| formula | system | method | remark | change in apparent activation energy relative to the clean surface, both measured from the gas phase [eV] |
|---|---|---|---|---|
| zinc-assisted abstraction RuCl4* + Zn* → RuCl3* + ZnCl* on Ru(0001) precovered with 15.7 Zn per nm² | A = 1.02 nm² | r2SCAN+rVV10//rev-vdW-DF2 | the same calculation in rev-vdW-DF2 missed its lab check on clean surfaces' barriers; the path's real top is probably higher; the clean surface's value is doubtful; the barrier may be too low, as DFT didn't follow the whole path; only an estimate, as no saddle converged | 2.85 |